Crystal, Symmetry, Theory, Elastic stiffness coefficient c13 [GPa], Elastic stiffness coefficient c33 [GPa], Elastic stiffness coefficient c44 [GPa], Voigt-Reuss-Hill Poisson ratio ν_VRH, Longitudinal acoustic velocity (polycrystalline average) [km/s], Transverse sound velocity vt of the polycrystalline aggregate [km/s]
AlInSc₂N₄, #166, DFT (PBEsol), 102.3, 423.6, 108.2, 0.254, 8.299, 4.768
Ba₂HFBr₂, #115, vdW-DF2, 26.92, 44.11, 17.69, 0.291, 3.516, 1.908